Simulation summary

formula, system, theory, bond length from Cu to the ligand's phosphoryl O [Å], bond length from Cu to the ligand's alcohol OH [Å], shortest Cu–OH2 bond length [angstrom], longest Cu–OH2 bond length [angstrom]
[Cu(C2H7O7P2)(H2O)4]+ in aqueous media, "octahedral, doublet, ligand bound by 1 alcohol OH and 1 phosphoryl O, protonated at coordinated alcohol O and phosphoryl O ×3; ligand, in any protonation state: 1-hydroxyethane-1,1-diphosphonate", B3LYP-D4/C-PCM with no outer waters, 1.971, 2.494, 2.015, 2.299